Calculated properties

- hexagonal Co (cobalt) in P6_3/mmc, (0001) cleavage through a layer of substitutional Pt on Co sites, Pt at the cleaved surface after relaxation, Pt areal density 4.78 nm⁻², i.e. 1 per 4 in-plane primitive cells, uncharged cell, interlayer spacing 1.98 Å at the cut: PBEsol partial charge on platinum from Bader analysis -0.72 e, shortest platinum-cobalt distance 2.464 Å, height of platinum relative to the outermost substrate atom 0.18 Å, local magnetic moment on Pt 0.38 Bohr magnetons
- adsorbed SiH3SiH2 on a CoSi(100) surface terminated by cobalt and silicon and already carrying 2.6 acetylacetonate ligands per square nanometer, 1.56 nm² cell, acac: acetylacetonate: optB88-vdW//rev-vdW-DF2 (remark: the same calculation in rev-vdW-DF2 missed its lab check on clean surfaces) ΔE_form (ref. SiH4(g) and H2(g)) -0.64 eV